Computed values

When gaseous Rh(SiH2Cl)Cl2(CO)2 is calculated with ωB97X-D3(BJ), the electric dipole moment is 4.09 D. When a single gas-phase pair of neutral N and Cr atoms (μ < 0 if Cr is δ−, lowest-energy electronic solution found) is calculated with scalar-relativistic r2SCAN, the dipole at 0.35 Å internuclear separation is -1.28 D, the dipole at 0.4 Å internuclear separation is -1.57 D, the dipole at 0.45 Å internuclear separation is -2.10 D, the dipole at 0.5 Å internuclear separation is -2.70 D, the dipole at 0.6 Å internuclear separation is -2.94 D and the dipole at 0.7 Å internuclear separation is -3.03 D. When gaseous In(SiCl2CH3)(CH3)2 is calculated with ωB97X-D3(BJ), the electric dipole moment is 2.80 D. When gaseous Zn(NH2NH)(C2H5) is calculated with ωB97X-D3(BJ), the electric dipole moment is 1.34 D. We ran ωB97X-D3(BJ) on gaseous Rh(cod)Cl (cod: 1,5-cyclooctadiene) and found that its electric dipole moment is 5.62 D. We ran ωB97M-V without VV10//ωB97X-D3(BJ) on gaseous BEtCl (name: chloro(ethyl)boron) and found that its electric dipole moment is 1.42 D. When gaseous Rh(SiH3)2Cl(CO) is calculated with ωB97X-D3(BJ), the electric dipole moment is 2.61 D. When a single gas-phase pair of neutral Be and Ru atoms (μ < 0 if Ru is δ−, lowest-energy electronic solution found) is calculated with scalar-relativistic r2SCAN, the dipole at 1.5 Å internuclear separation is 1.45 D, the dipole at 1.6 Å internuclear separation is 1.54 D and the dipole at 1.8 Å internuclear separation is 1.74 D. We ran ωB97X-D3(BJ) on gaseous Ti(CH3O)F3 and found that its electric dipole moment is 3.62 D. We ran PBE0-D3(BJ) on gaseous AsMe2(OEt) and found that its molecular dipole moment is 0.67 D, its HOMO energy level is -6.73 eV, its calculated E_gap (HOMO-LUMO) is 6.59 eV, its E_ZPVE is 378.5 kJ mol⁻¹, its S°_298 is 401 J/(mol K) and its harmonic frequency of the mode with the highest IR intensity is 1135 cm-1. When gaseous Ir(O2CH)3 (name: tris(formato)iridium) is calculated with ωB97M-V without VV10//ωB97X-D3(BJ), the electric dipole moment is 0.00 D. We ran scalar-relativistic r2SCAN on a single gas-phase pair of neutral Si and Zn atoms (μ < 0 if Zn is δ−, lowest-energy electronic solution found) and found that its dipole at 0.5 Å internuclear separation is 1.55 D, its dipole at 0.6 Å internuclear separation is 1.21 D, its dipole at 0.7 Å internuclear separation is 1.60 D, its dipole at 0.8 Å internuclear separation is 0.50 D, its dipole at 0.9 Å internuclear separation is 0.36 D and its dipole at 1 Å internuclear separation is 0.36 D. When gaseous RhH(SiH3)(acac)(cod) (acac: acetylacetonate, cod: 1,5-cyclooctadiene) is calculated with ωB97X-D3(BJ) (remark: a species has a lower, rearranged form), the electric dipole moment is 3.40 D. When gaseous TaCl4(OEt) is calculated with PBE0-D3(BJ), the molecular dipole moment is 3.72 D, the HOMO energy level is -8.64 eV, the calculated E_gap (HOMO-LUMO) is 5.45 eV, the E_ZPVE is 198.9 kJ mol⁻¹, the S°_298 is 476 J/(mol K) and the harmonic frequency of the mode with the highest IR intensity is 1138 cm-1. When gaseous SiCl2(OMe) (name: dichloro(methoxo)silicon) is calculated with ωB97M-V without VV10//ωB97X-D3(BJ), the electric dipole moment is 2.22 D. We ran ωB97M-V without VV10//ωB97X-D3(BJ) on gaseous C2H5Cl (name: chloroethane) and found that its electric dipole moment is 2.08 D and its orientationally averaged static electronic polarizability is 6.29 Å^3. We ran ωB97M-V without VV10//ωB97X-D3(BJ) on gaseous SiHBr2I (name: dibromoiodosilane) and found that its electric dipole moment is 0.60 D. We ran ωB97M-V without VV10//ωB97X-D3(BJ) on gaseous Rh(PF3)2 (name: bis(trifluorophosphine)rhodium) and found that its electric dipole moment is 3.12 D. When gaseous BF3(OH2) (name: aquatrifluoroboron) is calculated with ωB97M-V without VV10//ωB97X-D3(BJ), the electric dipole moment is 4.45 D. When gaseous IrH2(hfac)(CO)2 (hfac: hexafluoroacetylacetonate) is calculated with ωB97X-D3(BJ), the electric dipole moment is 1.79 D. We ran PBE0-D3(BJ) on gaseous SnMe3Ph and found that its molecular dipole moment is 0.25 D, its HOMO energy level is -7.08 eV, its calculated E_gap (HOMO-LUMO) is 6.72 eV, its E_ZPVE is 520.5 kJ mol⁻¹, its S°_298 is 491 J/(mol K) and its harmonic frequency of the mode with the highest IR intensity is 780 cm-1. When a single gas-phase pair of neutral Cl and Mo atoms (μ < 0 if Mo is δ−, lowest-energy electronic solution found) is calculated with scalar-relativistic r2SCAN, the dipole at 0.6 Å internuclear separation is -0.12 D, the dipole at 0.7 Å internuclear separation is 3.25 D, the dipole at 0.8 Å internuclear separation is 1.16 D, the dipole at 0.9 Å internuclear separation is 2.34 D, the dipole at 1 Å internuclear separation is 1.27 D and the dipole at 1.1 Å internuclear separation is -1.17 D. When an isolated pair of neutral Rb and Zr atoms (lowest electronic state found, positive if the Zr end is positive) is calculated with scalar-relativistic r2SCAN, the dipole at 2.2 Å internuclear separation is -3.95 D, the dipole at 2.4 Å internuclear separation is -4.91 D, the dipole at 2.6 Å internuclear separation is -5.58 D, the dipole at 2.8 Å internuclear separation is -5.97 D and the dipole at 3 Å internuclear separation is -6.14 D. When a single gas-phase pair of neutral V and Lu atoms (μ < 0 if Lu is δ−, lowest-energy electronic solution found) is calculated with scalar-relativistic r2SCAN, the dipole at 0.7 Å internuclear separation is -0.22 D, the dipole at 0.8 Å internuclear separation is -1.46 D, the dipole at 0.9 Å internuclear separation is -0.63 D, the dipole at 1 Å internuclear separation is -0.37 D, the dipole at 1.1 Å internuclear separation is -0.21 D and the dipole at 1.2 Å internuclear separation is -0.44 D. When gaseous TaCpCl4 (name: tetrachloro(cyclopentadienyl)tantalum) is calculated with ωB97M-V without VV10//ωB97X-D3(BJ), the electric dipole moment is 6.00 D. We ran ωB97X-D3(BJ) on gaseous WH(CH3O)(CO)5 and found that its electric dipole moment is 1.17 D. We ran ωB97M-V without VV10//ωB97X-D3(BJ) on gaseous Hdmap (name: 1-dimethylamino-2-propanol) and found that its electric dipole moment is 2.53 D and its orientationally averaged static electronic polarizability is 11.9 Å^3. We ran PBE0-D3(BJ) on gaseous V(OMe)4 and found that its molecular dipole moment is 0.01 D, its HOMO energy level is -6.24 eV, its calculated E_gap (HOMO-LUMO) is 4.58 eV, its E_ZPVE is 438.6 kJ mol⁻¹, its S°_298 is 509 J/(mol K) and its harmonic frequency of the mode with the highest IR intensity is 1109 cm-1. When gaseous SiF4(NHMe2) (name: (dimethylamine)tetrafluorosilicon) is calculated with ωB97M-V without VV10//ωB97X-D3(BJ), the electric dipole moment is 6.27 D. When a single gas-phase pair of neutral He and Se atoms (μ < 0 if Se is δ−, lowest-energy electronic solution found) is calculated with scalar-relativistic r2SCAN, the dipole at 0.7 Å internuclear separation is -1.34 D, the dipole at 0.8 Å internuclear separation is -1.34 D, the dipole at 0.9 Å internuclear separation is -1.33 D, the dipole at 1 Å internuclear separation is -1.31 D, the dipole at 1.1 Å internuclear separation is -1.27 D and the dipole at 1.2 Å internuclear separation is -1.23 D. We ran ωB97M-V without VV10//ωB97X-D3(BJ) on gaseous Al(CF3)Cl (name: chloro(trifluoromethyl)aluminium) and found that its electric dipole moment is 2.49 D. We ran scalar-relativistic r2SCAN on an isolated pair of neutral Ni and Y atoms (lowest electronic state found, positive if the Y end is positive) and found that its dipole at 0.6 Å internuclear separation is 0.56 D, its dipole at 0.7 Å internuclear separation is 2.77 D, its dipole at 0.8 Å internuclear separation is 3.56 D, its dipole at 0.9 Å internuclear separation is 4.16 D, its dipole at 1 Å internuclear separation is 4.42 D and its dipole at 1.1 Å internuclear separation is 4.39 D.